We ran MACE-MPA-0 (machine-learned potential) on hexagonal ordered In$_{0.25}$Sc$_{0.75}$N (space group P$\bar{6}$m2, no. 187) (sheared by +2.25% between the [11$\bar{2}$0] and [0001] axes) and found that its E$_{strain}$ is 2.276 meV atom⁻¹ and its shearing stress is 2.351 GPa.
When orthorhombic intermetallic BaSrBi (space group Imm2, no. 44) (-2.4% equibiaxial strain in (100)) is calculated with PBE, the E$_{strain}$ is 10.53 meV atom⁻¹ and the ⟨σ$_{∥}$⟩ (tension positive) is -1.590 GPa.
We ran PBE0@PBE on monoclinic Sr$_{2}$TeSeO$_{6}$ (space group Pm, no. 6) and found that its computed electronic band gap is 4.6 eV.
We ran PBEsol on monoclinic ordered Si$_{2.5}$Ge$_{0.5}$Sb$_{4}$ (space group Pm, no. 6) (under uniaxial strain of +2% in the [100] direction) and found that its E$_{strain}$ is 1.388 meV atom⁻¹ and its uniaxial stress (tension positive) is 0.686 GPa.
When vacancy-ordered double perovskite cesium chloroplatinate (under uniaxial strain of +0.5% in the [111] direction) is calculated with PBEsol, the direction-averaged hole mass m$_{h}$ (harmonic mean) is 3.293 m_0, the E$_{strain}$ is 0.001 meV atom⁻¹ and the uniaxial stress (tension positive) is 0.094 GPa.
We ran MACE-MPA-0 (machine-learned potential) on Au2AgSn (space group Amm2) and found that its K$_{0}$ is 80 GPa.
We ran PBEsol on trigonal magnesium beryllium oxide (MgBeO$_{2}$) (space group P3m1, no. 156) and found that its ε(0) is 11.
When Ti8C5 (space group R-3m) (+3% biaxial strain in the (0001) plane) is calculated with PET-MAD-S 1.6 (machine-learned potential), the E$_{strain}$ is 26.32 meV atom⁻¹ and the ⟨σ$_{∥}$⟩ (tension positive) is 11.15 GPa.
We ran optB88-vdW on hexagonal ordered Si$_{0.5}$Ge$_{0.5}$ (space group P6$_{3}$/mmc, no. 194) and found that its electronic density of states near the Fermi level (within about 0.2 eV) is 0.390 states/eV per atom, its polycrystalline shear modulus in the Voigt-Reuss-Hill approximation is 23.98 GPa, its E$_{Hill}$ is 63.50 GPa and its energy per atom referenced to the P3m1 structure is 419.1 meV atom⁻¹.
When trigonal NbSbCl (space group P3m1, no. 156) is calculated with vdW-DF-cx, the average volume per atom is 22 Å³ per atom.
We ran r²SCAN on monoclinic magnesium nickel vanadium oxide (MgNiV$_{4}$O$_{8}$) (space group Cc, no. 9) and found that its maximum local spin moment is 1.800 Bohr magnetons.
When orthorhombic FeTeSe (space group Pmn2$_{1}$, no. 31) (-1% equibiaxial strain in (001)) is calculated with PET-OMat-S (machine-learned potential), the average volume per atom is 19 Å³ per atom.